Computed values

α-cristobalite SiO2(101) slab with single (Q3) silanols at a coverage of 4.9 nm⁻², O atom (in C4H10AlO4; bonded to 2 O) of the adsorbed product of the step O-AlMe(OiPr)* + O3 → O-AlMe(OCMe2-OOOH)* (earlier: AlMe2(OiPr) monomer binds at O-H and loses Me as CH4), at a coverage of 0.61/nm² by PBEsol ΔSCF on r2SCAN+rVV10 geometries (remark: its lab check passed, but had no case like this; the product may have lower forms; less sure, as electrons probably drifted into a level that the hole pulls down) -> O 1s binding energy (referenced to the vacuum level of the adsorbate-free surface, calibrated to one measured line) 540.32 eV, O 1s core-level shift with respect to the substrate line 2.37 eV